compound, space group, functional, remark, result
Al4ThU, "F-43m, No. 216", r²SCAN, -, D_calc 7.72 g/cc; energy relative to competing phases 10 meV/atom; cohesive energy (E_coh) 4.68 eV atom⁻¹; electronic DOS g(EF) 0.57 per eV per atom
IrMnSiTi, "F-43m, No. 216", r²SCAN, -, V/N 12.7 Å^3/atom
BaSrScAlPo5, Cmc21, r2SCAN+rVV10, -, ΔHf -1.21 eV atom⁻¹
KHg2(SO3)Cl3, Cmc21, HSE06+D3, -, ΔHf -1.22 eV atom⁻¹
Cs2S3Sn2, "I2_13, No. 199", r2SCAN+rVV10, -, D_calc 3.61 g/cc; energy relative to competing phases 77 meV/atom; cohesive energy (E_coh) 3.46 eV atom⁻¹
Os2FeSi, Fm-3m, r²SCAN, -, V/N 12.9 Å^3/atom
CaHfS6Tm2, "R3, No. 146", r²SCAN, 4f moments left out, magnetization M 0.00 μB/atom
(103) CeNi2Si2 surface, "I4/mmm, No. 139", r²SCAN, -, surface energy 1.43 J/m²